Computed values

Sc3Mg2Ir [Cmmm] / r2SCAN meta-GGA / ε″ (interband, 0.5 eV) 66 / ε″ (interband, 0.75 eV) 39 / ε″ (interband, 1 eV) 28 / ε″ (interband, 1.25 eV) 28 / ε″ (interband, 1.5 eV) 27 / ε″ (interband, 2 eV) 19
Ru3Pt [P-6m2] / r2SCAN meta-GGA / ε″ (interband, 0.5 eV) 110 / ε″ (interband, 0.75 eV) 98 / ε″ (interband, 1 eV) 80 / ε″ (interband, 1.25 eV) 69 / ε″ (interband, 1.5 eV) 49 / ε″ (interband, 2 eV) 44
CaBe2Ge2-type HoIr2Si2 / r2SCAN meta-GGA / ε″ (interband, 3 eV) 10 / ε″ (interband, 5 eV) 8.5
YCoRu2C [P4/mmm] / r2SCAN meta-GGA / ε″ (interband, 3 eV) 18 / ε″ (interband, 5 eV) 12
BaMg3Sn2 [C2/m] / r2SCAN meta-GGA / ε″ (interband, 0.5 eV) 21 / ε″ (interband, 0.75 eV) 19 / ε″ (interband, 1 eV) 18 / ε″ (interband, 1.25 eV) 17 / ε″ (interband, 1.5 eV) 21 / ε″ (interband, 2 eV) 26
PtCuZn6 [R-3m] / r2SCAN meta-GGA / ε″ (interband, 3 eV) 13 / ε″ (interband, 5 eV) 5.6
CeTcMnSi2 [I-4m2] / r2SCAN meta-GGA / ε″ (interband, 0.5 eV) 42 / ε″ (interband, 0.75 eV) 39 / ε″ (interband, 1 eV) 41 / ε″ (interband, 1.25 eV) 32 / ε″ (interband, 1.5 eV) 25 / ε″ (interband, 2 eV) 20
LaAl [Cmcm] / r2SCAN meta-GGA / ε″ (interband, 3 eV) 12 / ε″ (interband, 5 eV) 6.6
ErPdZn [P-62m] / r2SCAN meta-GGA / ε″ (interband, 3 eV) 10 / ε″ (interband, 5 eV) 5.6
Ca2Ni2Sn [C2/c] / r2SCAN meta-GGA / ε″ (interband, 0.5 eV) 55 / ε″ (interband, 0.75 eV) 31 / ε″ (interband, 1 eV) 29 / ε″ (interband, 1.25 eV) 26 / ε″ (interband, 1.5 eV) 20 / ε″ (interband, 2 eV) 15
Pt3SnBi2 [Cmcm] / r2SCAN meta-GGA / ε″ (interband, 0.5 eV) 130 / ε″ (interband, 0.75 eV) 84 / ε″ (interband, 1 eV) 60 / ε″ (interband, 1.25 eV) 41 / ε″ (interband, 1.5 eV) 30 / ε″ (interband, 2 eV) 18
Sr2FeMoO6 [C2/m] / r2SCAN+U / ε″ (interband, 0.5 eV) 0.13 / ε″ (interband, 0.75 eV) 1.6 / ε″ (interband, 1 eV) 8.2 / ε″ (interband, 1.25 eV) 3.5 / ε″ (interband, 1.5 eV) 2.6 / ε″ (interband, 2 eV) 0.31